crystal & case & functional & remark & change in the ideal tensile strength from the clean boundary's [%] \\
\hline
interstitial C segregant at a Σ9 symmetric tilt grain boundary in BCC Mo (boundary plane (114), tilt axis [11̄0]) & 36-site bicrystal (narrowest width 4.5 Å, GBs 14 Å apart) with one C per 0.21 nm² of GB, stretched normal to the GB plane at 0 K with the lateral cell vectors frozen & DFT (r2SCAN) & not checked against measurements & 40.0 \\